Calculated properties

DFT (r2SCAN) run on CaMg3La2Ir4 intermetallic (space group C222, orthorhombic) finished: ρ = 8.913 g cm⁻³, mean nearest-neighbor separation = 2.735 angstrom, unit-cell edge length a = 5.973 angstrom, cell length b = 12.08 angstrom, c-axis length = 5.987 angstrom, mean distance d_avg of the 9 nearest atoms from the Ir site = 2.945 angstrom
DFT (r2SCAN) run on CaYAg2Sn2 intermetallic (space group P-3m1, trigonal) finished: calculated VBM–CBM gap = 0.00 eV
hybrid DFT (HSE06) run on AgInOS (space group P2_1/c, monoclinic) finished: electron band mass = 0.32 m0
EV93 run on TlAlW2O8 (space group P-3m1) finished: relative permittivity εr (electronic contribution, averaged over directions) = 2.995, photon energy at which the absorption coefficient reaches 10 μm⁻¹ = 5.099 eV, spectral reflectance at 589 nm = 10.46 %, refractive index at 589 nm = 1.956, k (589 nm) = 0.000, refractive index at 193 nm = 1.946
rev-vdW-DF2 run on Ga2Se3S2 (space group Cm) finished: E_f = -0.39 eV/atom
DFT-PBEsol run on rutile (TiO2) (remark: without LO-TO splitting) finished: highest phonon wavenumber at q = 0 (without LO–TO splitting) = 794 cm-1; vs measured: highest zone-centre phonon 826 cm⁻¹ (rutile, single crystal, B2g mode)
DFT (LDA) run on barium phosphide BaP3 (space group P2_1/c, monoclinic) finished: average volume per atom = 23.6 Å³/atom
r2SCAN+D3(BJ) run on platinum niobium telluride PtNb2Te6 (space group C2/m, monoclinic) finished: E_f = -0.48 eV/atom
DD-r2SCANH run on barium strontium indium oxide BaSrIn4O8 (space group P-31m, trigonal) finished: calculated minimum direct band gap = 3.700 eV
rev-vdW-DF2 run on O (space group P4_2/mnm, tetragonal) finished: average volume per atom = 17.7 Å³/atom
SevenNet-0 (machine-learned potential) run on InSeO3Cl (space group P2_1/m, monoclinic) finished: incompressibility = 46 GPa
DFT-PBEsol run on ScGeNO2 (space group Imma) (remark: without LO-TO splitting) finished: highest phonon wavenumber at q = 0 (without LO–TO splitting) = 747 cm-1
PET-MAD-S 1.6 (machine-learned potential) run on ZrTi2Mo intermetallic (space group P4/mmm, tetragonal) finished: arithmetic mean of the Voigt and Reuss shear moduli = 25.89 GPa, isotropic Young's modulus in the Voigt–Reuss–Hill (VRH) scheme = 72.05 GPa, elastic stiffness constant C11 = 170.3 GPa, elastic stiffness constant C12 = 92.79 GPa, elastic stiffness constant C13 = 86.93 GPa, elastic stiffness constant C33 = 133.5 GPa
r2SCAN+rVV10 run on sodium aluminum hydride Na2AlH5 (space group P4/mmm, tetragonal), biaxially strained by +3.6% in the (110) plane finished: photon energy at which the absorption coefficient reaches 10 μm⁻¹ = 5.157 eV, spectral reflectance at 589 nm = 7.822 %, refractive index at 589 nm = 1.776, k (589 nm) = 0.000, refractive index at 193 nm = 2.564, k (193 nm) = 0.945
DFT-PBEsol run on NiRhPdGa intermetallic (space group F-43m, cubic), biaxially strained by -2% in the (001) plane finished: total magnetic moment per atom = 0.20 Bohr magnetons per atom
HSE06+D3(BJ) run on TiMo2S2Se4 (space group P3m1, trigonal), under uniaxial strain of -3% in the [1-100] direction, other dimensions fixed finished: electronic density of states near the Fermi level (within about 0.2 eV) = 0.101 states/eV per atom
SevenNet-l3i5 (machine-learned potential) run on Co2Ag3 intermetallic (space group R-3m, rhombohedral) finished: incompressibility = 145 GPa
SCAN run on Cs3TiF6 (space group I4/mmm) finished: total magnetic moment per atom = 0.10 Bohr magnetons per atom
DFT-PBEsol run on HfZrTi2Mn2Ru2 (space group P-4m2, tetragonal) finished: E_f = -0.42 eV/atom
HSE06+D3 run on Ga8TeSe4S3 (space group P3m1, trigonal), pressurized to 4 GPa finished: average volume per atom = 22.0 Å³/atom
hybrid DFT (HSE06) run on copper indium germanide Cu9In2Ge (space group P4/mmm, tetragonal), biaxially strained by -1% in the (110) plane finished: electronic density of states near the Fermi level (within about 0.4 eV) = 0.253 states/eV per atom, total energy per atom referenced to zero strain = 1.720 meV per atom, average in-plane stress (tensile positive) = -2.037 GPa
DFT (r2SCAN) run on Mo3Ru3Ga2 intermetallic (space group R3m, rhombohedral) (remark: doubtful: the average over energy may be far from the value at the Fermi level itself, and can even change the other way) finished: electronic density of states near the Fermi level (within about 0.2 eV) = 0.337 states/eV per atom
PET-MAD-S 1.6 (machine-learned potential) run on SrGeCl6 (space group R-3m, rhombohedral) (remark: without LO-TO splitting) finished: highest phonon wavenumber at q = 0 (without LO–TO splitting) = 317 cm-1
DFT-PBEsol run on CaLi intermetallic (space group Pm-3m, cubic) finished: E_f = 0.01 eV/atom